Computed values

formula  symmetry  system  theory  theoretical bandgap energy [eV]
Mg3MoP4  Pmn21, #31  under uniaxial strain of +1% in the [100] direction  LAK  1.02
KClF6  R-3, #148  uniaxially strained by +2.25% along [11-20], zero transverse strain  HISS  4.87